orthorhombic PaS2I [Pmmn, No. 59] was studied in r²SCAN+rVV10, where its mh* (DOS) equals 2.1 m0, its NV (300 K) equals 7.7e+19 cm⁻³ and its splitting of the top two valence bands equals 0.16 eV.
monoclinic C2H8CoMoN2O4 [P21/c, No. 14] was studied in r²SCAN+rVV10, where its mh* (DOS) equals 7.1 m0, its NV (300 K) equals 4.8e+20 cm⁻³, its energy offset ΔE to the next same-spin valence band equals 0.00 eV and its energy spacing ΔE between the α- and β-spin valence-band tops equals 0.40 eV.